First-principles data

1. amorphous Hf59Ta41 oxide: r2SCAN+rVV10 (remark: a learned potential made the glass) ε$_{∞}$ 4.38, static dielectric constant 19.6
2. amorphous La–Si–O (18.2 at.% La, 18.2 at.% Si and 63.6 at.% O), interstitial hydrogen atom (H$_\text{i}$): hybrid DFT (HSE06) (remark: this method missed its lab check; a learned potential made the glass) site-to-site standard deviation of the vertical transition level (-1 → 0) relative to the valence band maximum 0.18 eV
3. amorphous Zr–Al–O (18.2 at.% Zr, 18.2 at.% Al and 63.6 at.% O), phosphorus on the oxygen site (P$_\text{O}$), mean over sites, Fermi level at the valence band's top, against black P and O2 molecules: DFT (r2SCAN) (remark: the same calculation in HSE06 failed its lab check; a learned potential made the glass) formation energy of the +1 charge state 4.36 eV, formation energy of the 0 charge state 7.38 eV, formation energy of the -1 charge state 9.50 eV
4. amorphous Ge31S36Se33: r2SCAN+rVV10 (remark: a learned potential made the glass) ε$_{∞}$ 4.98, static dielectric constant 6.76
5. Zr$_{0.5}$Nb$_{0.29}$Ta$_{0.21}$ glass: DFT (r2SCAN) (remark: a learned potential made the glass; some cells are partly ordered; this method failed its lab check) κ$_{e}$ + κ$_{L}$ at 100 K 2.33 W m-1 K-1, κ$_{e}$ + κ$_{L}$ at 150 K 3.33 W m-1 K-1, κ$_{e}$ + κ$_{L}$ at 200 K 4.31 W m-1 K-1, κ$_{e}$ + κ$_{L}$ at 250 K 5.28 W m-1 K-1, κ$_{e}$ + κ$_{L}$ at 400 K 8.22 W m-1 K-1, κ$_{e}$ + κ$_{L}$ at 500 K 10.2 W m-1 K-1
6. amorphous SiCaAlO$_{x}$N$_{y}$ (Si:Ca:Al = 70:24:6, O:N = 32:68): r2SCAN+rVV10 (remark: a learned potential made the glass; this method failed its lab check; its conductivities tend to be low) 600 K thermal conductivity by the Allen-Feldman (AF) method 1.25 W m-1 K-1
7. amorphous Si$_{0.7}$P$_{0.16}$Ca$_{0.14}$O$_{1.94}$: r2SCAN+rVV10 (remark: a learned potential made the glass; the cells have voids; this method failed its lab check; its conductivities tend to be low) 600 K thermal conductivity by the Allen-Feldman (AF) method 0.989 W m-1 K-1
8. amorphous Hf$_{0.53}$Zr$_{0.32}$Ti$_{0.15}$O$_{2}$: r2SCAN with HSE06's shift (remark: a learned potential made the glass) calculated E$_{Tauc}$ 4.348 eV, refractive index at 633 nm 2.195